First-principles data

[r2SCAN] rhombohedral SrTa2As2O9 (R-3m, rhombohedral), (0001) slab: ionization potential (IP) = 6.44 eV
[r2SCAN] monoclinic Gd4VO4Se3 (P2/m, monoclinic), (30-1) slab: ionization potential (IP) = 3.80 eV